HSE06 ΔSCF on r2SCAN+rVV10 geometries run on fluorinated (-111) surface of monoclinic HfO2 with 18.3 F atoms per nm², surface F atom (bonded to Hf; 0.5 Å below the adsorbate-free surface's top heavy atom) beside intact adsorbed ZnEt2, θ = 0.76 nm⁻² (remark: its lab check passed, but had no case like this; the surface is metastable, as it has a lower form; a bond of the surface opens) finished: F 1s binding energy (referenced to the vacuum level of the adsorbate-free surface, calibrated to one measured line) = 691.10 eV